First-principles data

Ta₂WTi₂C₅ in R3m, rhombohedral, neutral missing C atom (next to 3 Ti and 3 W), 40-atom cell | PBEsol | D(E) averaged from about 0.4 eV below to about 0.4 eV above E_F 0.332 states/eV per atom
(101)-oriented RuMo₄Nb₅ surface in P4/mmm, tetragonal, 12.5 Å film | HISS | D(E) averaged from about 0.2 eV below to about 0.2 eV above E_F 0.577 states/eV per atom
W₂SSeTe₂ in P3m1, trigonal, neutral missing S atom, 24-atom cell | rev-vdW-DF2 | theoretical electronic gap between occupied and empty levels 0.083 eV
(010)-oriented InHg₂CuSe₄ surface in Cm, monoclinic, 10.5 Å film | r2SCAN | E_vac − E_VBM 5.1 eV
AlCuPtTi in F4̄3m, cubic | PET-OMat-S (machine-learned potential) | V/N 15 Å³ per atom
Sn₂Hg₂Ag₄S₅ClSe₂ in Cm, monoclinic, far pair | PET-OMat-S (machine-learned potential) | pair association energy (negative favors association) 0.098 eV
(101̄0)-oriented AgAu₅ surface in P6̄2m, hexagonal, 17.2 Å film | HSE06 (remark: doubtful: it includes the strain energy of another functional's geometry) | E_surf 1.0 J m⁻²
(001)-oriented NiLaGe₂ surface in Cmcm, orthorhombic, 6.3 Å film | LDA (remark: doubtful: it includes the strain energy of another functional's geometry) | E_surf 1.4 J m⁻²
(010)-oriented Co₂La₃Ge₄ surface in C2/m, monoclinic, 8.3 Å film | HISS (remark: doubtful: it includes the strain energy of another functional's geometry) | E_surf 1.4 J m⁻²
Sc₃Y₃MgSe₈ in R3̄m, rhombohedral, neutral interstitial Sc, 30-atom cell | PBEsol | D(E) averaged from about 0.4 eV below to about 0.4 eV above E_F 0.443 states/eV per atom
Ba₂NH in R3m, rhombohedral, N-site O, 1 in 7 | HSE06 (remark: doubtful: it includes the strain energy of another functional's geometry) | ΔE_sub -3.3 eV
(110)-oriented In₄Cu₂Sr₃ surface in C2/m, monoclinic, 12.9 Å film | r2SCAN (remark: doubtful: the cells may differ in a second way, such as a distortion that only some of them made, so their differences needn't come from the stated change) | work function φ 3.3 eV
(101)-oriented ThAsS surface in P4/nmm, tetragonal, 7.2 Å film | HSE06 | theoretical band-gap energy 0.0 eV
Ti5Se4 in I4/m, Pt substituting for Ti (12-fold site), 1 in 15 | r2SCAN | ΔE_sub 0.3 eV
CoNb₅ in Cmmm, orthorhombic | MACE-MPA-0 (machine-learned potential) | V/N 17 Å³ per atom
Y₅N in R3̄m, rhombohedral | PBEsol | elastic stiffness c33 114.9 GPa | elastic stiffness c44 15.34 GPa | ν_VRH 0.287 | longitudinal wave velocity of the polycrystalline aggregate 4.327 km/s | aggregate shear-wave velocity V_S 2.366 km/s | Debye characteristic temperature from elastic data 266.7 K
Zr₄CN in F222, orthorhombic | PBEsol | D(E) averaged from about 0.4 eV below to about 0.4 eV above E_F 0.595 states/eV per atom
TiBaO₃ in Amm2, orthorhombic | HSE06 | theoretical max. energy gap near E_F 3.747 eV | theoretical electronic gap between occupied and empty levels 3.747 eV; vs experiment: TiBaO3 (P4mm): band gap 3.2 eV (undoped)
SnTiHf in P6̄2m, hexagonal | MS-B86bl | D(E) averaged from about 0.4 eV below to about 0.4 eV above E_F 0.676 states/eV per atom
Mg5Rh6Sn in Cmmm | rev-vdW-DF2 | D(E) averaged from about 0.4 eV below to about 0.4 eV above E_F 0.511 states/eV per atom
LaTa2Ru3 in P4/mmm, (110) surface, 4.4 Å film | HSEsol+SOC (remark: doubtful: it includes the strain energy of another functional's geometry) | E_surf 2.2 J m⁻²
AuPd₅Sr₈ in I4̄, tetragonal, Sr-site Ca (next to 1 Au and 2 Pd), 1 in 16 | r2SCAN | ΔE_sub 0.0 eV
(001)-oriented Fe₂NiSe₄ surface in C2/m, monoclinic, 5.2 Å film | PBEsol | work function φ 4.9 eV
GaNiFe₂ in P4/mmm, tetragonal, Ni-site Pt, 25% Pt | r2SCAN | D(E) averaged from about 0.4 eV below to about 0.4 eV above E_F 0.596 states/eV per atom | degree of spin polarisation around E_F -44.97 % | total magnetization of the cell 22.26 Bohr magnetons | highest spin magnetic moment among all atomic sites 2.832 Bohr magnetons
AgSAsO in P21, neutral As-on-S antisite (site 1 of 2), 32-atom cell, from the pure elements | rVV10 (remark: doubtful: it includes the strain energy of another functional's geometry) | defect formation enthalpy ΔH_f 1.4 eV
CuB₂C₈N₈, N-site P (site 1 of 3) in a sheet, 1 in 8 | r2SCAN+D4 | theoretical electronic gap between occupied and empty levels 1.614 eV
NiCu₂Co₃W₂ in C2, monoclinic | r2SCAN | D(E) averaged from about 0.4 eV below to about 0.4 eV above E_F 0.564 states/eV per atom | W₂Co₃Ni₃–W₂Co₃Cu₃ mixing energy (R32 endmembers as reference) -9.278 meV/atom
NiSi, (001) surface slab, about 8 Å thick, with Co for the outermost Ni | vdW-DF-cx | D(E) averaged from about 0.2 eV below to about 0.2 eV above E_F 0.424 states/eV per atom
Zr2ZnC, (001) film, about 9 Å thick (on the ordered crystal's own axes) | PBEsol | a-axis length 3.281 Å | lattice constant b 17.10 Å | mean nearest-neighbour distance 2.340 Å | thickness excluding van der Waals radii 6.893 Å
Mo₄Nb in I4/m, tetragonal, Nb-site Ta, 1 in 5 | r2SCAN | D(E) averaged from about 0.4 eV below to about 0.4 eV above E_F 0.504 states/eV per atom
(110)-oriented W₅Nb₂Ta₃ surface in P2/m, monoclinic, 7.1 Å film | HSE06 | work function φ 4.0 eV
(010)-oriented Al₄GaP₄As surface in Cm, monoclinic, 3.9 Å film | HSE06 | theoretical band-gap energy 2.9 eV